Relaxed structures from a DFT study of the reaction Co(CO)3(NO)* → Co(CO)3* + NO* on Co/Si-terminated CoSi(100) precovered with 3.4 CO per nm²

They can include metastable forms and reference structures, such as a clean host or a free molecule. Learned potentials proposed many of the starting structures, and made any amorphous part.

A slab (C4Co48O4Si48), relaxed in rev-vdW-DF2 with the first 48 atoms held:
104
Lattice="12.4992 0 0 -3.1248 9.3744 0 0 0 25" pbc="T T F"
Co 0 2.219 6
Co 6.25 2.219 6
Co 3.125 5.344 6
Co 9.374 5.344 6
Co 0 8.469 6
Co 6.25 8.469 6
Si 0.983 0 6.055
Si 7.232 0 6.055
Si 4.107 3.125 6.055
Si 10.357 3.125 6.055
Si 0.983 6.25 6.055
Si 7.232 6.25 6.055
Si 4.687 0.58 6.874
Si 10.937 0.58 6.874
Co 2.468 1.562 6.929
Co 8.718 1.562 6.929
Si 1.562 3.704 6.874
Si 7.812 3.704 6.874
Co -0.657 4.687 6.929
Co 5.593 4.687 6.929
Si -1.562 6.829 6.874
Si 4.687 6.829 6.874
Co 2.468 7.812 6.929
Co 8.718 7.812 6.929
Co 4.687 2.468 8.21
Co 10.937 2.468 8.21
Co 1.562 5.593 8.21
Co 7.812 5.593 8.21
Co -1.562 8.718 8.21
Co 4.687 8.718 8.21
Si 0.58 1.562 8.264
Si 6.829 1.562 8.264
Si 3.704 4.687 8.264
Si 9.954 4.687 8.264
Si 0.58 7.812 8.264
Si 6.829 7.812 8.264
Co 5.344 0 9.139
Co 11.594 0 9.139
Si 3.125 0.983 9.084
Si 9.374 0.983 9.084
Co 2.219 3.125 9.139
Co 8.469 3.125 9.139
Si 0 4.107 9.084
Si 6.25 4.107 9.084
Co -0.906 6.25 9.139
Co 5.344 6.25 9.139
Si 3.125 7.232 9.084
Si 9.374 7.232 9.084
Co 0.01 2.221 10.424
Co 6.264 2.21 10.414
Co 9.385 5.336 10.418
Co 3.143 5.354 10.426
Co 0.011 8.476 10.425
Co 6.264 8.474 10.429
Si 0.986 0.001 10.497
Si 7.236 0.006 10.498
Si 4.112 3.127 10.483
Si 10.358 3.128 10.498
Si 7.235 6.244 10.488
Si 0.987 6.263 10.491
Si 4.705 0.57 11.295
Si 10.951 0.562 11.302
Co 2.462 1.571 11.347
Si 1.578 3.697 11.291
Si 7.821 3.692 11.302
Co -0.665 4.693 11.339
Co 5.609 4.658 11.294
Si -1.551 6.818 11.302
Si 4.699 6.813 11.305
Co 8.734 7.778 11.3
Co 8.721 1.567 11.355
Co 2.462 7.816 11.358
Co 4.736 2.456 12.592
Co 10.992 2.466 12.616
Co 1.602 5.57 12.59
Co 7.855 5.582 12.611
Co -1.517 8.7 12.622
Co 4.727 8.717 12.606
Si 0.609 1.506 12.876
Si 6.847 1.51 12.872
Si 3.732 4.643 12.856
Si 9.967 4.634 12.872
Si 0.604 7.738 12.873
Si 6.853 7.773 12.856
Si 3.206 0.895 13.43
Si 0.087 4.016 13.426
Si 6.307 4.054 13.434
Co 5.329 6.177 13.422
Si 9.438 7.168 13.432
Co 8.462 9.296 13.413
Si 9.479 0.894 13.467
Si 3.224 7.143 13.47
Co 2.252 3.006 13.559
Co 8.48 3.002 13.558
Co -0.88 6.108 13.566
Co 2.226 9.262 13.562
C 5.463 0.018 15.31
C 8.553 3.116 15.308
C 2.366 3.156 15.302
C -0.81 6.244 15.314
O 2.448 3.274 16.448
O 5.543 0.129 16.457
O 8.606 3.212 16.458
O -0.753 6.35 16.462
